Calculated properties

compound & symmetry & system & theory & remark & result \\
\hline
zinc blende InP & - & antisite P on the In sublattice complexed with C replacing P (PIn–CP), in its lowest form at each charge & DD-r²SCAN & - & (0/+1) CTL above the VBM 1.26 eV; dε(+1/0)/dP, referenced to the VBM 35 meV/GPa; pressure derivative of the (+1/0) level depth below the conduction-band minimum 52 meV/GPa \\
CNb & Fm-3m, no. 225 & vacancy-assisted Os migration, on C's site, paired with a vacancy of C, rich limits set by the pure elements or spontaneous vacancies, ignoring other compounds & r²SCAN & this method missed its lab check; diffusion in real samples may be far faster & activation energy of diffusion with equilibrium vacancies, Nb-rich 2.34 eV; activation energy of diffusion with equilibrium vacancies, C-rich 2.41 eV \\
Nb2O5 with an amorphous structure & - & one triplet O2 molecule, at one cell's bottleneck, in a ring of 8 Nb and 8 O atoms, centred 1.94 Å from the nearest atom of the undisturbed glass, closest contact O to O 2.37 Å & transition-state theory on r²SCAN+rVV10 & not checked against measurements; a learned potential made the glass; bonds of the glass change; the search can miss sites where the gas takes an electron or reacts; a lower path may be missing; uncertain by an order of magnitude or more; a real film may be far more permeable & decimal logarithm of the permeability P (mol m⁻¹ s⁻¹ Pa⁻¹) of that simulation cell in the dilute-gas limit at 25 °C -47.0; decimal logarithm of the permeability P (mol m⁻¹ s⁻¹ Pa⁻¹) of that simulation cell in the dilute-gas limit at 200 °C -35.3; decimal logarithm of the permeability P (mol m⁻¹ s⁻¹ Pa⁻¹) of that simulation cell in the dilute-gas limit at 400 °C -29.3 \\
Si–N bond cleavage by aqueous H2F3⁻ in the silicon nitride cluster model Si(NH2)(OH)2-NH2 & - & 3 further explicit waters, etchant at 1 mol/L, associative path & ωB97M-V/C-PCM//B3LYP-D4 & this method missed its lab check; ωB97M-V's Si-N barriers are far below those from measured etch rates & Gibbs free energy of activation ΔG‡ at 25 °C for the greatest climb from the reactants or any previously reached minimum 28.1 kJ mol⁻¹; log₁₀(k_TST/s⁻¹) per bond (25 °C, [etchant] = 1 M) 7.9 \\
the reaction HCOOH* → HCOO* + H* on Ir(111) precovered with 1.9 (MeCp) per nm² & - & 1.61 nm² cell & RPBE//rev-vdW-DF2 & the clean surface's cell may differ in width & difference in gas-referenced transition-state energy between the covered and clean surfaces (covered − clean) 0.04 eV \\
aqueous conversion of [Ta(C6H12NO3)(OH)2] (distorted octahedral, singlet, ligand bound by 3 alcohol O and 1 amine N) to [Ta(C6H12NO3)(OH)2(H2O)] (pentagonal bipyramidal, singlet, ligand bound by 3 alcohol O and 1 amine N) & - & balanced by liquid water; ligand, in any protonation state: triethanolamine & PBE0-D3(BJ)/SMD//B3LYP-D4 with no outer waters & not checked against measurements & ΔG°(25 °C) 31.2 kJ mol⁻¹ \\
unsaturated bond on a Ga atom bonded to three N atoms, close to the interface of Al2O3 on Al0.25Ga0.75N(0001) & - & 0.9 Å into the Al0.25Ga0.75N from interface 1, the Ga face, (0001), of Al0.25Ga0.75N against Al2O3, total charge 0, reaction: Ga-H + NH3 → Ga-NH2 + H2 & r²SCAN+rVV10 + transition-state theory with a kT/h prefactor & one path at one site in one model; an end point may not be fully relaxed; not checked against measurements & log10 of the ZPE-corrected forward rate constant in s⁻¹ at 125 °C 5.7; log10 of the ZPE-corrected forward rate constant in s⁻¹ at 400 °C 8.8; base-10 logarithm of the reverse rate constant (s⁻¹) including zero-point energy at 125 °C 4.3; base-10 logarithm of the reverse rate constant (s⁻¹) including zero-point energy at 400 °C 8.1 \\
Mn adatom on Al(110) & - & - & RPBE & the same calculation in r2SCAN+rVV10 missed its lab check on metal adatoms; the adatom is metastable, as it's lower once it enters or rearranges the surface & adsorption energy referenced to the isolated gas-phase atom (negative if bound) -2.850 eV \\
amorphous SiOₓ with x = 1.5 (modelled as Si44O66) & - & reaction Si-O + NH3 → Si-NH2 + H-O of one molecule with one Si-O bond, at one 1.61 Å bond picked as typical, with the attacked Si bonded to 4 O, and the leaving O to 2 Si at an angle of 165° to the bond & r²SCAN+rVV10 & barely checked against measurements; the glass is a bond-switching model; probably about 0.2 eV too low, to judge by coupled cluster on molecules & TS energy (relative to the isolated molecule and bare glass) 1.97 eV \\
Al3O3N with an amorphous structure & - & reaction Al-O + H2 → Al-H + H-O of one molecule with one Al-O bond, at one 1.9 Å bond picked for a low transition state, with the attacked Al bonded to 5 O, and the leaving O to 3 Al at angles of 122° and 145° to the bond & rev-vdW-DF2 on r²SCAN+rVV10 geometries & the same calculation in r2SCAN+rVV10 missed its lab check on reaction energies; a learned potential made the glass; the search is unsure in glasses with a metal; the molecule falls apart with no barrier & energy change on reaction, starting from the free gas and the gas-free glass (negative when favoured) 1.32 eV \\
NTi & Fm-3m, no. 225 & open step along [11-2] on the Ti-terminated (111) surface, unreconstructed, one layer high, from the vicinal (375) surface with terraces 7.4 Å wide, lowest-energy edge termination in PBEsol at midway chemical potentials, whose least coordinated atom is Ti with 3 neighbours, with 1 more N atom per period than the crystal and its terraces would have & GGA-PBEsol & such dipoles came out smaller than the few measured ones & dipole moment per step-edge period μ_step (positive for a work function decrease) 0.870 D \\
pristine (1-102) facet of α-phase Al2O3 & - & C atom (bonded to 3 H and C) of intact adsorbed EtSH, coverage 0.82 per nm² & PBEsol ΔSCF on r²SCAN+rVV10 geometries & its lab check passed, but had no case like this; at best metastable, as a reacted form is lower & C 1s BE (vs. E_vac of the adsorbate-free surface, one-point calibration to experiment) 290.51 eV \\
zircon-type O4SiZr & - & Co interstitial (Co_i), with the pure elements as reservoirs & HSE & a lower state may be missing; a hybrid suits this metal reservoir poorly; not checked against measurements & midgap formation energy 1.88 eV; favoured charge state with the Fermi energy at the middle of the band gap 1 e; energy of formation for net charge +3 with the electron chemical potential at the VBM -5.58 eV; energy of formation for net charge +2 with the electron chemical potential at the VBM -4.47 eV; energy of formation for net charge +1 with the electron chemical potential at the VBM -1.34 eV; energy of formation for net charge 0 with the electron chemical potential at the VBM 4.27 eV \\
F-modified monolayer MoS2 (2.9 F/nm²) & - & recoil ejection of F from the surface, kick along the outward normal to the F atom, which has 1 F-Mo bond to the surface and is outermost, 1.40 nm² cell at 0 K & r²SCAN & not checked against measurements & vertical dissociation energy for removing a neutral fluorine atom at fixed geometry 4.89 eV \\
LaAlO3 with an amorphous structure & - & reaction Al-O + H2S → Al-SH + H-O of one molecule with one Al-O bond, lowest found in a search over such bonds & r²SCAN on r²SCAN+rVV10 geometries & the same calculation in r2SCAN+rVV10 missed its lab check on reaction energies; a learned potential made the glass; the search is unsure in glasses with a metal; the attacked bond doesn't fully break; includes a lasting rearrangement of the glass & energy change on reaction, starting from the free gas and the gas-free glass (negative when favoured) 0.49 eV \\
monoclinic ZrO2(-111) hydroxylated to 4.5 bridged OH groups/nm² & - & surface O atom (bonded to H and Zr, and to Mo of the adsorbate; 0.2 Å above the adsorbate-free surface's top heavy atom) beside intact adsorbed MoOCl4, coverage 0.75 per nm² & r²SCAN+rVV10 & a bond of the surface opens & bond distance R(O–H) 0.97 Å; bond distance R(O–Zr) 2.17 Å; oxygen–molybdenum bond distance to the adsorbate 2.06 Å \\